Calculations on As3 Ga1 In3 Sb1 (Pm) with DFT (PBE) yield a lattice constant a of 7.184 Å, a b-axis length of 4.362 Å, a c of 7.592 Å, a mass density of 5.309 g/cm3, a mean nearest-neighbour distance of 2.627 Å and a conventional unit cell angle β of 90.03 degrees.
With DFT (PBEsol), we obtain for ruthenium tungsten niobium oxide (RuW2NbO8) (Cmmm) (+4.5% uniaxial strain along [001]) a lattice constant a of 6.757 Å, a b-axis length of 6.817 Å, a c of 5.832 Å, a mass density of 8.526 g/cm3, a mean nearest-neighbour distance of 1.973 Å and a shortest O–neighbor distance in the first coordination shell of 1.938 Å.